Simulation summary

Task: estimate the r²SCAN+rVV10 result for Pr9Sb5O5 (space group P4/n).
Answer: heat of formation -2.38 eV atom⁻¹